LDA predicts that Pt<sub>5</sub>Ni [P4/mmm] (spins alternating (110) planes) (remark: doubtful: it includes the strain energy of another functional's geometry) has an energy relative to the ferromagnetic start of -38.06 meV per Ni atom. r²SCAN gives PtNi [R-3m] (spins alternating (0001) planes) (remark: doubtful: it includes the strain energy of another functional's geometry) an energy relative to the ferromagnetic start of 120.1 meV per Ni atom. HSE06 predicts that K<sub>2</sub>NiPbO<sub>4</sub> [P2/m] (no spin) (remark: doubtful: it includes the strain energy of another functional's geometry) has an energy relative to the ferromagnetic start of 1941 meV per Ni atom. MS-PBEl predicts that Pd<sub>3</sub>NiAu<sub>2</sub> [P4/mmm] (spins alternating (110) planes) (remark: doubtful: it includes the strain energy of another functional's geometry) has an energy relative to the ferromagnetic start of 88.01 meV per Ni atom. MS1 gives Ni7Zn3 [C2/m] (no spin) (remark: doubtful: it includes the strain energy of another functional's geometry) an energy relative to the ferromagnetic start of 38.13 meV per Ni atom. BLYP+SOC predicts that L12 PtNi<sub>3</sub> [Pm-3m] (spins alternating (111) planes) (remark: doubtful: it includes the strain energy of another functional's geometry) has an energy relative to the ferromagnetic start of 33.39 meV per Ni atom.